formula	space group	case	method	result	measured
tetragonal Co2Ge2La(100)	I4/mmm, No. 139	slab thickness = 4.0 Å	r2SCAN meta-GGA	calculated bandgap energy 0.00 eV	-
orthorhombic GaIn3P4	Amm2, No. 38	-	DFT (PBEsol)	K0 70 GPa	-
layered hexagonal AlN(0001)	-	slab thickness = 18.8 Å	HSE06@PBE	electron affinity 1.64 eV	AlN (phase not stated): electron affinity = 1.9 eV (clean surface, approximate)
hexagonal Al3In	P63/mmc, No. 194	-	DFT (PBE)	volume 19.5 Å3/atom	-
tetragonal AgBr2Cu	P-4m2, No. 115	-	DFT-LDA	Voigt–Reuss–Hill shear modulus 6.99 GPa; isotropic Young's modulus in the Voigt–Reuss–Hill (VRH) scheme 20.06 GPa; VRH Poisson's ratio 0.436; longitudinal sound velocity vl (polycrystalline) 3.269 km/s; polycrystalline shear wave velocity 1.103 km/s; Debye temperature from elastic constants 129.6 K	-
rhombohedral AsGaILi(11-20)	R3m, No. 160	slab thickness = 12.4 Å	DFT (PBE)	surface energy per unit area 0.32 J m⁻²	-
triclinic Al3Ga5S4Se2Te2	P1, No. 1	-	DFT-LDA	electron band mass 0.74 m0	-
Sn2Si2CGe3	Pmm2	Ga substituting for Sn (next to 2 C), 12.5% Ga	r2SCAN meta-GGA	a-axis lattice constant 3.905 angstrom; lattice constant b 7.667 angstrom; unit-cell parameter c 5.588 angstrom; doped-site bond distance d_avg, averaged over the 2 nearest neighbours 2.158 angstrom; relative variation of the volume per atom -1.778 %	-